{"compound": "zinc-blende BeS", "experimental value": "band gap = 5.5 eV", "method": "HSE06", "theoretical widest DOS gap near the Fermi level EF [eV]": 4.162, "theoretical energy separation between the highest filled and lowest empty states [eV]": 4.162}